Calculated properties

crystal  space group  system  theory  remark  result
Zr(NMe2)4 adsorbed on amorphous Al2O3 with 7.2 OH per nm²  -  coverage 0.45 per nm², intact  r²SCAN+rVV10  not checked against measurements; one small patch, and a learned potential made the glass; the surface is metastable, as it has a lower form; at best metastable, as a reacted form is lower in r2SCAN+rVV10  adsorption energy E$_{ads}$ (negative = exothermic) -2.12 eV
hexagonal ZnO (P63mc) with Lu substituting for 6.25% of the Zn atoms (2.6×10²¹ cm⁻³)  -  neutral dopants arranged periodically, fixed undoped r2SCAN cell, without spin-orbit interaction  TASK on r²SCAN geometries  the same calculation in HSE06 missed its lab check  calculated shift in band-gap energy when the undoped host is given as many electrons, balanced by a uniform positive background charge -0.145 eV; increase in the absorption threshold energy on adding the same number of electrons to the undoped host in jellium 1.833 eV; m*$_{opt}$ (undoped host + jellium, same electron concentration) 0.556 m₀; unscreened ħω_p (undoped host, same electron count, jellium background) 2.56 eV
unmodified tantalum (110)  -  ordered monolayer of the carboxylic acid C19H38O2 (R-COOH → RCOO* + ½ H2, R = octadecyl), areal density 3.72 nm⁻², 2-molecule supercell  optB88-vdW on rev-vdW-DF2 geometries  this kind of calculation missed its lab check; such changes were mostly too negative; noisy by about 0.05 eV; a carboxylate has bent over, and binds through its carbon too  ΔΦ -1.73 eV
InGaZnO$_4$ in a low-density amorphous state at 5.53 g/cm³  -  In atom (bonded to 5 O; 3.76 Å from the defect) at an O vacancy holding two H (charge 0; as two H on metals; the missing O was bonded to 4 In; nearest metals In at 2.1 Å, In at 2.3 Å, In at 2.3 Å, In at 2.5 Å and Zn at 3.5 Å)  HSE06 on r²SCAN geometries  such values missed their lab check, which had only other elements; a learned potential made the glass; the structure isn't a minimum in HSE06  C_Q (e²qQ/h) of ¹¹⁵In 172 MHz
adsorbed NiI$_2$ on Ni(111)  -  -  r²SCAN+rVV10//rev-vdW-DF2  the same calculation in rev-vdW-DF2 missed its lab check on binding energies  ΔG$_{ads}$ (harmonic approximation, 200 °C, 10 Pa) -2.84 eV; ΔG$_{ads}$ (harmonic approximation, 300 °C, 10 Pa) -2.57 eV; ΔG$_{ads}$ (harmonic approximation, 400 °C, 10 Pa) -2.30 eV
reaction Ni(PF3)4* → Ni(PF3)3* + PF3* on Al/Ni-terminated NiAl(110) precovered with 4.9 Al(CH3) per nm²  -  cell cross-section 1.64 nm^2  harmonic transition-state theory on RPBE//rev-vdW-DF2  only an estimate, as no saddle converged; the reactant is unbound in this method, so this means little  log10 k$_{fwd}$ (s⁻¹) at 200 °C -5.7; log10 k$_{fwd}$ (s⁻¹) at 300 °C -2.6; log10 k$_{fwd}$ (s⁻¹) at 400 °C -0.4
gas-phase reaction InH3(CO) → InH3 + CO  -  -  CCSD(T)//PBE0-D3(BJ)  -  ΔH$_{diss}$(298 K) of the bond 22.0 kJ/mol
Ir  Fm-3m  substitutional W on the Ir site at the 1/2⟨110⟩ 60° dislocation, b = 1/2⟨110⟩, ξ ∥ ⟨110⟩, (111) glide plane, defect repeated periodically every 8.1 Å along the line  DFT-PBEsol  the same calculation in r2SCAN missed its lab check in other metals  defect–dislocation binding energy, positive for attraction 0.32 eV
an O vacancy with added 2 H near the interface of amorphous SiO2 on amorphous InGaZnO4 (model 2)  -  1.3 Å into the amorphous InGaZnO4 from interface 2  DFT-HSE06  one site in one model; the glass itself may hold the carrier; the passivant doesn't stay bonded at the defect; an unsure charge correction; this method missed its lab check  E(+4/+2) − E$_V$, with E$_V$ of amorphous InGaZnO$_4$ 2.39 eV
reaction Rh(acac)(CO)2* → Rh(CO)2* + acac* on Al/Rh-terminated RhAl(110)  -  acac: acetylacetonate  optB88-vdW//rev-vdW-DF2  this method puts whole depositions too far uphill  reaction energy with each species adsorbed separately -0.74 eV
GaAs  F-43m  mode I cleavage on (110), interlayer spacing 2.00 Å at the cut, mixed Ga/As termination on both faces  PBEsol on rescaled r²SCAN geometries  not checked against measurements  relaxed work of separation W$_{sep}$ in the 1×1 surface cell (both surfaces combined) 1.388 J/m^2; rigid W$_{sep}$ (both faces together, unrelaxed) 2.40 J/m^2; peak cohesive stress in unrelaxed cleavage, approximated by the stress at r2SCAN's peak-stress opening 15.9 GPa
otherwise H-terminated Si(001)-2×1  -  band of the Ge-H stretch of GeH bonded to Cl and two Si (one mode per cell) at the reacting site before the step Cl* + H* → HCl(g) (with one atom from each of two neighbouring top atoms that aren't dimerised (GeH-Cl and GeH-H); each site atom also has an outer H), supercell cross-section 2.4 nm²  rev-vdW-DF2  -  average length of the stretching bonds 1.557 Å
AlN in the flat-layer P6_3/mmc-type hexagonal structure (planarity imposed), 8.33% of cation sites occupied by In  -  ε$_{xx}$ = ε$_{yy}$ = 0% referred to the wurtzite phase's (0001) plane, one SQS realization, Al$_{44}$In$_4$N$_{48}$  DFT-r2SCAN  not checked against measurements  a-axis lattice constant 3.142 Å; c lattice parameter 4.544 Å
the reaction SiH3N(C(CH3)(NCH3))(CH3)* → SiH2N(C(CH3)(NCH3))(CH3)* + H* on Ru/Si-terminated CsCl-type RuSi(110)  -  -  RPBE//rev-vdW-DF2  it probably has a faster way to split; no saddle was found on the path  maximum energy along the proposed reaction path, relative to the adsorbed reactant 0.64 eV; apparent activation energy along the proposed path, relative to the reactant in the gas phase -0.11 eV
amorphous Ga-Zn oxide (Ga:Zn = 1:1)  -  Zn atom (bonded to 4 O; 3.48 Å from the defect) at an O vacancy (charge 0; the missing O was bonded to 3 Ga; nearest metals Ga at 1.5 Å, Ga at 1.7 Å, Ga at 2.7 Å, Zn at 3.1 Å and Zn at 3.2 Å)  HSE06 on r²SCAN geometries  such values missed their lab check; a learned potential made the glass; the sign means little, as η is near 1  ⁶⁷Zn NQCC (C_Q) 14.7 MHz
aqueous [MgF(OH)(H2O)4]  -  distorted octahedral, singlet  ωB97M-V/SMD//B3LYP-D4 with no outer waters  -  q$_{IAO}$(Mg) 1.66 e; IAO atomic charge of the fluorine ligand -0.92 e; average IAO charge per water ligand 0.02 e; IAO partial charge of the OH ligand -0.82 e; most positive IAO partial charge among the hydrogen atoms 0.429 e
Ru$_2$Si  Pnma  hop of a host Ru atom into an adjacent Ru vacancy, migration path of length 2.73 Å and fractional vector [0.15, 0, -0.35], initial site Ru 4c with closest neighbor Si at 2.45 Å, final site Ru 4c with closest neighbor Si at 2.44 Å  RPBE + a wind-force scattering model  the same calculation in r2SCAN missed its lab check; the calculated sign isn't robust; its sign is often wrong in transition metals  electron-wind coefficient K = Z*$_{wind}$ ρ for current along the jump (negative for a push along the electron flow) -13 micro-ohm cm
zinc-blende SiGe  F-43m  zirconium replacing silicon, chemically ordered alloy, most stable configuration at every charge state  DFT-HSE06  not checked against measurements  defect relaxation volume for q = 0 7.3 Å^3; formation energy sensitivity to equibiaxial tensile strain in the (001) plane for the defect with charge 0, ∂E$_{form}$/∂ε -50 meV/%; strain derivative of the defect formation energy for uniaxial stress along [110] (tensile strain positive), charge state 0, minimum over defect orientations -82 meV/%; maximum ∂E$_{form}$/∂ε over orientations, uniaxial tension along [110] with lateral relaxation, charge state 0 34 meV/%
attack of two HF molecules in water that cleaves the W–O bond of WO$_2$(OH)-OWO$_2$OH (a molecular model of WO$_3$)  -  pathway with the new ligand coordinating to the metal first, 3 additional explicit waters, preformed etchant complex at 1 mol/L  LC-ωPBE-D3(BJ)/SMD//B3LYP-D4  this method missed its lab check; includes the metal's uptake of water; the metal may hold too few waters; forms with a further bridge, which can be much lower, were left out  G(reactant complex) − G(separated reactants) at 25 °C 11.4 kJ/mol; G$_{rel}$ of the 1st intermediate (intact bond, new metal-bound group other than H2O, T = 25 °C, referenced to separated reactants) -44.5 kJ/mol; G(TS2, 3 H transfers) − G(separated reactants) at 25 °C -1.2 kJ/mol; ΔG of the second intermediate vs. separated reactants (bond intact, new ligand other than H2O on the metal, 25 °C) -14.5 kJ/mol; product-complex free energy at 25 °C, referenced to the free reactants -8.9 kJ/mol
bare Ru(0001) slab  -  reaction [C5H5N]* + Ru(chd)(CO)3 → [C5H5N]Ru(chd)(CO)2* + CO (Ru(chd)(CO)3 = tricarbonyl(1,3-cyclohexadiene)ruthenium) at a full inhibitor layer of pyridine (bound by pyridine → pyridine*; 2.5 per nm²), simulation cell cross-section 1.57 nm²  r²SCAN+rVV10  -  d$_{TS}$(Ru–N), reacting atoms 2.69 Å; d$_{TS}$(Ru–C), reacting atoms 2.95 Å
bare Cu(111)  -  reaction Ru(tmm)(CO)3 → Ru(tmm)(CO)2* + CO* (Ru(tmm)(CO)3 = tricarbonyl(trimethylenemethane)ruthenium) at a full inhibitor layer of acetylacetone (enol) (bound by Hacac → C5H7O2* + ½ H2; 2.7 per nm²), 1.48 nm² cell  r²SCAN+rVV10  the inhibitors move aside, over an unknown barrier  d$_{TS}$(Ru–C), reacting atoms 2.48 Å; d$_{TS}$(Ru–Cu), reacting atoms 2.80 Å; d$_{TS}$(C–Cu), reacting atoms 1.91 Å
BCl$_3$ adsorbed on bare TiSi$_2$(001), Strukturbericht type C54  -  0.64 intact molecules per nm²  r²SCAN+rVV10  the thin slab distorts; the surface is metastable, as it has a lower form  closest bonding distance of adsorbate Cl to surface Ti 2.61 Å; closest bonding distance of adsorbate B to surface Si 2.01 Å; largest Δr(B–Cl) upon adsorption 0.172 Å
vacancy-compensated Mg-doped Pca2₁ ZrO$_2$, Mg on 3.12% of cation sites and vacancies on 1.56% of O sites  -  film orientation (111), +2% biaxial strain, single quasi-random Zr$_{31}$MgO$_{63}$ supercell, lowest unconstrained path located for switching 32 formula units  DFT-PBEsol  not checked against measurements  polarisation switching barrier 13.4 meV per formula unit
CHC adsorbed on the Ni/Si-terminated NiSi(111) surface  -  -  optB88-vdW//rev-vdW-DF2  the same calculation in rev-vdW-DF2 missed its lab check  formation energy relative to CH$_4$(g) and H$_2$(g) 3.02 eV
amorphous indium-zinc oxide (1:3 In:Zn)  -  O atom (neighbours Zn at 1.94 Å (which has 5 O), Zn at 1.99 Å (4 O), Zn at 2.00 Å (4 O), Zn at 2.01 Å (4 O)), defect-free, melt-quenched sample 3, broadened by 1 eV, energy scale aligned to the experimental peak of ZnO  LAK with a full core hole on r²SCAN geometries  such values missed their lab check; a learned potential made the glass  rising-edge energy at 0.25 Mb in the O K-edge absorption spectrum 532.23 eV; O K-edge XAS centroid (528–548 eV) 538.37 eV; oxygen K-edge absorption peak energy (1st of 3 peaks) 534.8 eV; photon energy of O K-edge absorption peak 2 of 3 536.1 eV; energy of the 3rd of 3 peaks in the O K-edge XAS spectrum 543.2 eV
a-HfO$_2$ slab with 6.7 surface OH per nm²  -  reaction O-H* + Hf(NMe2)4 → O-Hf(NMe2)3* + HNMe2 (Hf(NMe2)4 = tetrakis(dimethylamido)hafnium) at a full inhibitor layer of pivalic acid (bound by tBuCOOH + OH* → C5H9O2* + H2O; 3.3 per nm²), simulation cell cross-section 1.19 nm²  rev-vdW-DF2//r²SCAN+rVV10  not checked against measurements; a surface atom is drawn up, over an unknown barrier; an unconfirmed saddle; one patch of a glass that a learned potential made  transition-state energy relative to the separated reactants 1.94 eV; surface reaction barrier starting from the adsorbed state 2.49 eV; transition-state energy difference between the inhibited and uninhibited surfaces (inhibited − uninhibited, each at its best site) 3.61 eV
LuGa$_3$  Pm-3m  orientation-averaged, single crystal, diffuse surface scattering (p = 0)  RPBE + a Boltzmann size-effect model  not checked against measurements; its bulk resistivity comes from a calculation that missed its lab check  ρ$_{film}$ (5 nm, 295 K) 23.5 micro-ohm cm; ρ$_{film}$ (10 nm, 295 K) 18.8 micro-ohm cm; ρ$_{film}$ (20 nm, 295 K) 16.4 micro-ohm cm; ρ$_{film}$ (50 nm, 295 K) 15.0 micro-ohm cm
the gas-phase dissociation MoCp2(OMe)2 → MoCp(OMe)2 + Cp  -  -  PBE0-D3(BJ)//ωB97X-D3(BJ)  not checked against measurements  0 K bond dissociation energy 2.26 eV
crystalline AsCl$_3$  -  molecular crystal, P212121, Z = 4 (primitive cell)  rev-vdW-DF2  this method missed its lab check on differences between like compounds; melting and decomposition are ignored; this functional's sublimation energies depend on the pseudopotentials  common logarithm of the equilibrium vapor pressure in Pa at -75 °C -1.4; common logarithm of the equilibrium vapor pressure in Pa at -25 °C 1.7; common logarithm of the equilibrium vapor pressure in Pa at 25 °C 3.7; sublimation point at 1 Torr 258 K
Ru$_3$Sn$_7$  Im-3m  relaxed using the r2SCAN functional  r²SCAN + SOC  -  mean Fermi velocity v$_F$ 3.88 ×10⁵ m/s
amorphous In-Ga-Zn oxide (In:Ga:Zn = 1:2:1)  -  O atom (bonded to 3 Ga and 1 Zn; 3.45 Å from the defect) at an O vacancy holding one H (charge -1; as H on metal; the missing O was bonded to 3 Ga; nearest metals Ga at 1.4 Å, Zn at 2.0 Å, Ga at 2.3 Å, Zn at 3.0 Å and Ga at 3.2 Å)  DFT-r2SCAN  such values missed their lab check; a learned potential made the glass; metals trap two of the electrons, and in HSE06 such forms are almost never as stable as charge +1; the sign means little, as η is near 1  ¹⁷O NMR quadrupolar coupling parameter C_Q -2.26 MHz; η$_Q$ 0.90
BaAg5  P6/mmm  -  r²SCAN + SOC  not checked against measurements  (ħω_p,a)² 14.4 eV²; c-axis Drude plasma energy squared 47.6 eV²